| compound | space group | method | RPA-corrected mean E_vac for a set of vacancies [eV] |
|---|---|---|---|
| α-ThSi2-type lanthanum disilicide | - | r2SCAN with the RPA's correction | 0.75 |
| ScZr2Sn | P4/mmm, #123 | r2SCAN with the RPA's correction | 1.85 |
| MoPt2-type VNi2 | - | r2SCAN with the RPA's correction | 1.93 |
| orthorhombic nickel monosilicide | Pnma, #62 | r2SCAN with the RPA's correction | 1.35 |